At the HSE06 level, orthorhombic La₃SiTe₂ in Fddd, no. 70 shows a calculated band gap Eg of 0.00 eV.
At the r²SCAN level, tetragonal Pd₃Pt₄Sb in I4/mmm, no. 139 shows a calculated band gap Eg of 0.00 eV.
According to r2SCAN+U, K3ZnMn2F9 in P-3m1 has a calculated band gap Eg of 3.84 eV.
According to HSE06, trigonal CsIn₃Cl₈ in P3̄m1, no. 164 has a calculated band gap Eg of 3.45 eV.
At the HSE06 level, Mg2CoWO6 in R3 shows a calculated band gap Eg of 3.53 eV.
According to r2SCAN+U, monoclinic Ag₂Ni₂RhO₆ in C2/m, no. 12 has a calculated band gap Eg of 0.00 eV.
According to HSE06, orthorhombic LaGdHf₂O₇ in Imma, no. 74 has a calculated band gap Eg of 5.48 eV.
At the r²SCAN level, monoclinic Na₃U₂HfN₆ in C2/m, no. 12 shows a calculated band gap Eg of 0.00 eV.
At the HSE06 level, orthorhombic Li₂MnS₂ in Ibam, no. 72 shows a calculated band gap Eg of 3.67 eV.
At the HSE06 level, Na2MoBr6 in R-3 shows a calculated band gap Eg of 1.12 eV.
According to HSE06, rhombohedral MgHf₄Te₈ in R3̄m, no. 166 has a calculated band gap Eg of 0.00 eV.
According to r2SCAN+rVV10, CsNaTl2I4 in P2/m has a calculated band gap Eg of 2.88 eV.
At the HSE06 level, triclinic C₁₃H₁₆N₄OS in P1̄, no. 2 shows a calculated band gap Eg of 3.14 eV.
At the HSE06 level, monoclinic KVBrCl₄ in C2/m, no. 12 shows a calculated band gap Eg of 2.34 eV.
At the HSE06 level, Rb2CoMnCl6 in R-3m shows a calculated band gap Eg of 4.08 eV.
At the HSE06 level, Rb3Nb2Br9 in P63/mmc shows a calculated band gap Eg of 1.16 eV.
According to HSE06, hexagonal GdCuO₂ in P6₃/mmc, no. 194 has a calculated band gap Eg of 3.93 eV.
At the HSE06 level, tetragonal Tl₂NbOF₅ in I4mm, no. 107 shows a calculated band gap Eg of 4.79 eV.
At the r²SCAN level, trigonal V₃CrGa₂N₂ in P3m1, no. 156 shows a calculated band gap Eg of 0.00 eV.
According to HSE06, rhombohedral manganese(III) sulfide in R3̄, no. 148 has a calculated band gap Eg of 0.00 eV.
According to HSE06, monoclinic Sc₆Si₂Se₃S in C2/m, no. 12 has a calculated band gap Eg of 0.00 eV.
At the r²SCAN level, tetragonal LiMgAlH₆ in P4₂nm, no. 102 shows a calculated band gap Eg of 4.28 eV.
At the r²SCAN level, NiIr3Ga4 in I4/mmm shows a calculated band gap Eg of 0.00 eV.
According to r²SCAN, rhombohedral yttrium fluorosulfide in R3̄m, no. 166 has a calculated band gap Eg of 2.79 eV.
According to HSE06, KLiY2Se4 in Cmcm has a calculated band gap Eg of 2.31 eV.
According to r2SCAN+U, monoclinic Ca₂YWO₆ in C2/m, no. 12 has a calculated band gap Eg of 1.54 eV.
At the r²SCAN level, Ca3Rh2Ga4 in C2/m shows a calculated band gap Eg of 0.00 eV.
At the HSE06 level, Bi2CdO6 in P321 shows a calculated band gap Eg of 0.91 eV.
According to HSE06, cubic ScRhZn₄ in F4̄3m, no. 216 has a calculated band gap Eg of 0.55 eV.
At the r²SCAN level, CoRhZnSn in F-43m shows a calculated band gap Eg of 0.00 eV.
At the r²SCAN level, Mg2Rh3Bi in P-3m1 shows a calculated band gap Eg of 0.00 eV.
At the HSE06 level, monoclinic SnNbO₄ in Cm, no. 8 shows a calculated band gap Eg of 1.90 eV.